Calculated properties

PBEsol on HSE06 geometries gives interstitial Mo in 4H-SiC (P63mc) (4H polytype, charge +2, spin 1, about Cs symmetry, nucleus: C with 4 Si at 1.85 to 1.89 Å, 4.02 Å from the atom with the most spin, mean of 2 alike) (remark: the ground state is unsure) an A_iso(¹³C) of 6.01 MHz, a ¹³C anisotropic hyperfine parameter b (A∥ = a + 2b) of 1.14 MHz and a Voronoi atomic spin population ρ of 0.020 electrons.

DFT-HSE06 gives Li on C's site in C (Fd-3m) (charge -2, spin 1/2, about C3v symmetry, nucleus: C with 4 C at 1.53 to 1.55 Å, 5.19 Å from the atom with the most spin, mean of 3 alike) an A_iso(¹³C) of 6.97 MHz, a ¹³C anisotropic hyperfine parameter b (A∥ = a + 2b) of 1.06 MHz, a Voronoi atomic spin population ρ of 0.007 electrons, a local s-channel spin population (PAW-sphere projection) of 0.001 electrons and an atomic p spin population ρp (PAW sphere) of 0.004 electrons.